DFT results

Formula; Space group; Case; Method; Remark; Shortest N–Ge separation, defect charge +1 [angstrom]; Distance of the N atom from the lattice site, charge +1 [angstrom]; Shortest N–Ge separation, defect charge -1 [angstrom]; Distance of the N atom from the lattice site, charge -1 [angstrom]
Ge4SeS3; P-1; N on S's site, an ordered alloy, on the 2i site with 3 Ge neighbours at a mean 2.44 Å; DD-RSH-CAM; this charge state isn't settled; 1.91; 0.55; 1.91; 0.41